Simulation summary

When the 180° DW on (100) in tetragonal PbTiO₃ (both lattice directions normal to the polar axis strained by -2%) is calculated with r2SCAN+rVV10 (remark: not checked against measurements), the domain wall energy is 327.2 mJ/m², the Peierls barrier of the domain wall per unit area is 396.3 mJ/m², the lattice depinning field of the domain wall moving as a whole, 0 K is 14 MV/cm, the polarization change across the domain wall is 228.9 μC cm⁻², the dilation across the domain wall is 4 pm and the largest Bloch-like polar displacement in the wall is 0.000 Å. We ran r2SCAN on r2SCAN+rVV10 geometries on the 180° domain wall on (11-20) in wurtzite Al0.667Ga0.333N (the armchair inversion boundary, one random arrangement of 240 sites) (remark: not checked against measurements) and found that its domain wall energy is 318 mJ/m² and its average activation energy per unit wall area for moving a flat domain wall by one step is 319 mJ/m². When the 180° domain wall on (010) in polar orthorhombic (Pca21) Hf0.500Zr0.500O2 (with the tetragonal pattern kept and the polar layers in register, one random arrangement of 216 sites) is calculated with HSE06 on r2SCAN+rVV10 geometries (remark: not checked against measurements), the domain wall energy is 311 mJ/m² and the mean barrier for the wall to move one step, held flat (with oxygen staying in its cation tetrahedron) is 42 mJ/m². When the 180° DW on (110) in tetragonal BaTiO₃ (both lattice directions normal to the polar axis strained by -2%) is calculated with PBEsol (remark: not checked against measurements), the domain wall energy is 26.7 mJ/m², the Peierls barrier of the domain wall per unit area is 60.7 mJ/m² and the polarization change across the domain wall is 93.8 μC cm⁻².